ωB97X-D3(BJ) gives gaseous Ta(CH3)3Cl a molecular dipole moment of 1.71 D.
r²SCAN-D4//ωB97X-D3(BJ) predicts that gaseous Zn(NMe2)⁺ (triplet, cation of: (dimethylamido)zinc) (remark: the singlet is spin-contaminated, so the true gap is probably about twice this) has a ΔE(triplet → singlet) excluding zero-point energy of 0.13 eV.
r²SCAN with HSE06 band edges predicts that In on Mg's site in MgAl2O4 spinel (space group Fd-3m) (remark: this method missed its lab check) has a maximum stable charge state of 1 e and a minimum stable charge state of -1 e.
r²SCAN+rVV10 gives the band of the antisymmetric C-H stretch of CH2 bonded to two C (one mode per cell) at the reacting site after the step O-H* + Ru(EtCp)(dmpd) → O-Ru(EtCp)* + Hdmpd (dmpd = 2,4-dimethylpentadienyl) on hydroxylated α-cristobalite SiO2(101) (single silanols, 4.9 OH/nm²) (lateral cell size 1.6 nm²) (remark: the product may have lower forms) a mean bond length ⟨r⟩ of the stretching bonds of 1.097 Å and a Cartesian spring constant between the bonded atoms along the internuclear axis of 28.7 eV/Å².
PBEsol + Boltzmann transport with a constant mean free path gives Sn3Zr5N (space group P63/mcm, No. 193) (relaxed using the r2SCAN functional) (remark: not checked against measurements) a three-axis-averaged transverse orbital Δρ/ρ(0) at Bℓ = 100 T nm (ℓ the mean free path) of 4.8 %, a three-axis-averaged transverse orbital Δρ/ρ(0) at Bℓ = 1000 T nm (ℓ the mean free path) of 120 %, a longitudinal orbital MR ratio [ρ(B) − ρ(0)]/ρ(0) at Bℓ = 100 T nm, three-axis mean of 2.0 % and a longitudinal orbital MR ratio [ρ(B) − ρ(0)]/ρ(0) at Bℓ = 1000 T nm, three-axis mean of 26 %.
transition-state theory on r²SCAN+rVV10 gives the reaction C2H3O2* → CH3* + CO2 at a full inhibitor layer of acetic acid (bound by AcOH → C2H3O2* + ½ H2; 7.4 per nm²) on bare tungsten(110) (lateral cell area: 1.48 nm²) (remark: this method missed its lab check on layers' densities and losses; a higher saddle may lie on the way; faster ways of decomposing weren't searched; the loss may only thin the layer; with estimated vibrations) a log₁₀ of the net reaction rate per surface site (s⁻¹) at 150 °C, side reactions ignored of -24.9, a log₁₀ of the net reaction rate per surface site (s⁻¹) at 250 °C, side reactions ignored of -17.6, a log₁₀ of the net reaction rate per surface site (s⁻¹) at 350 °C, side reactions ignored of -12.7 and a log₁₀ of the net reaction rate per surface site (s⁻¹) at 450 °C, side reactions ignored of -9.1.
rev-vdW-DF2//r²SCAN+rVV10 predicts that the ligand transfer F* + Si(CH3)4 → CH3* + SiF(CH3)3, which hands CH3 to a top La atom (originally bonded to 9 F) on (0001) LaF3 surface (lateral cell area of 1.33 nm²) (remark: r2SCAN+rVV10 missed its lab check on barriers; other bonds change too) has a reverse barrier height referenced to the adsorbed products of 0.33 eV.
HSE06 on r²SCAN geometries gives an O atom (bonded to 3 In at 2.04 to 2.12 Å) in a-In-Zn-O (cation ratio In:Zn = 1:1) (non-defective cell, melt-quench realization 1) (remark: such values missed their lab check; a learned potential made the glass) a ¹⁷O C_Q of 4.48 MHz.